Within optB88-vdW on rev-vdW-DF2 geometries, an ordered monolayer of the phosphonic acid C7H9O3P (R-PO(OH)2 → RPO3H* + H*, R = benzyl, H* on a surface anion) on bare AlN(10-10) (4.32 molecules per nm², 2 per cell) (remark: this kind of calculation missed its lab check; such changes were mostly too negative; protons moved, so the layer isn't quite the equation's product; the molecules pull a cation off the surface, and may etch it) is found to have a change in work function on coating (the step in the vacuum level, with no band bending) of 0.20 eV.
Within rev-vdW-DF2, an ordered monolayer of the amine C6H7N (R-NH2 → RNH2*, R = phenyl) on bare CoSi2(111), ending in a Si-Co-Si trilayer (3.28 molecules per square nanometre, with 2 in the computational cell) (remark: this kind of calculation missed its lab check; such changes were mostly too negative; not every molecule is bonded to the surface) is found to have a change in work function on coating of -1.61 eV.
Within optB88-vdW on rev-vdW-DF2 geometries, an ordered monolayer of the silanetriol C12H12O3Si (O-H* + R-Si(OH)3 → O-Si(OH)2R* + H2O, R = biphenyl-4-yl) on (0001) face of 4H-SiC fully covered with OH, one on each surface Si atom (4.07 molecules per square nanometre, with 2 in the computational cell) (remark: this kind of calculation missed its lab check; on the hexagonally stacked one of this polytype's two terraces; such changes were mostly too negative; the silanes aren't cross-linked; the uncoated slab has two close forms, which differ in work function) is found to have a change in work function on coating (the step in the vacuum level, with no band bending) of -0.89 eV.
An ordered monolayer of the thiol C6H6S (R-SH → RS* + H*, R = phenyl, H* on a surface anion) on unfunctionalized RuO2(110) (3.4 molecules per square nanometre, with 2 in the computational cell) was studied in optB88-vdW on rev-vdW-DF2 geometries (remark: this kind of calculation missed its lab check; r2SCAN+rVV10's magnetism here may be an artefact; such changes were mostly too negative; noisy by about 0.05 eV; without spin, though the layer may be magnetic), where its change in work function on coating equals -1.26 eV.
An ordered monolayer of the phosphonic acid C11H23O3P (R-PO(OH)2 → RPO3H* + ½ H2, R = undec-10-enyl) on unfunctionalized TiN(100) (3.2 molecules per square nanometre, with 2 in the computational cell) was studied in rev-vdW-DF2 (remark: this kind of calculation missed its lab check; such changes were mostly too negative), where its change in work function on coating equals 0.56 eV.
Within rev-vdW-DF2, an ordered monolayer of the thiol C11H24OS (R-SH → RS* + ½ H2, R = 11-hydroxyundecyl) on bare NiAl(110) (4.33 molecules per nm², 1 per cell) (remark: this kind of calculation missed its lab check; such changes were mostly too negative) is found to have a change in work function on coating of -1.11 eV.
Within rev-vdW-DF2, an ordered monolayer of the alcohol C8H18O (R-OH → RO* + H*, R = octyl, H* on a surface anion) on clean rutile SnO2 (110) surface (4.66 molecules per square nanometre, with 2 in the computational cell) (remark: this kind of calculation missed its lab check; sensitive to the slab's thickness; such changes were mostly too negative; protons moved, so the layer isn't quite the equation's product) is found to have a change in work function on coating (the step in the vacuum level, with no band bending) of -2.01 eV.
Within BEEF-vdW on rev-vdW-DF2 geometries, an ordered monolayer of the carboxylic acid C7H5F9O2 (R-COOH → RCOO* + ½ H2, R = 1H,1H,2H,2H-perfluorohexyl) on pristine Co(0001) (3.17 molecules per square nanometre, with 1 in the computational cell) (remark: this kind of calculation missed its lab check; such changes were mostly too negative) is found to have a change in work function on coating of -0.08 eV.
An ordered monolayer of the carboxylic acid C9H18O2 (R-COOH → RCOO* + ½ H2, R = octyl) on bare Mo2N(001) in its β phase (5.54 molecules per square nanometre, with 1 in the computational cell) was studied in BEEF-vdW on rev-vdW-DF2 geometries (remark: this kind of calculation missed its lab check; r2SCAN+rVV10's magnetism here may be an artefact; such changes were mostly too negative), where its change in work function on coating equals -0.81 eV.
An ordered monolayer of the phosphonic acid C10H6F17O3P (R-PO(OH)2 → RPO3H* + H*, R = 1H,1H,2H,2H-perfluorodecyl, H* on a surface anion) on bare monoclinic ZrO2(001) (2.48 molecules per nm², 2 per cell) was studied in r²SCAN+rVV10 on rev-vdW-DF2 geometries (remark: this kind of calculation missed its lab check; such changes were mostly too negative; the surface may rebuild to a lower form; protons moved, so the layer isn't quite the equation's product; includes a rearrangement of the surface), where its change in work function on coating (the step in the vacuum level, with no band bending) equals -0.31 eV.
Within BEEF-vdW on rev-vdW-DF2 geometries, an ordered monolayer of the thiol C11H24S (R-SH → RS* + ½ H2, R = undecyl) on bare Ni(111) (3.85 molecules per nm², 1 per cell) (remark: this kind of calculation missed its lab check; such changes were mostly too negative) is found to have a change in work function on coating of -1.70 eV.
An ordered monolayer of the amine C18H39N (R-NH2 → RNH2*, R = octadecyl) on pristine Ti(0001) (4.49 molecules per square nanometre, with 1 in the computational cell) was studied in optB88-vdW on rev-vdW-DF2 geometries (remark: this kind of calculation missed its lab check; r2SCAN+rVV10's magnetism here may be an artefact; such changes were mostly too negative; noisy by about 0.05 eV; without spin, though the layer may be magnetic), where its change in work function on coating equals -2.72 eV.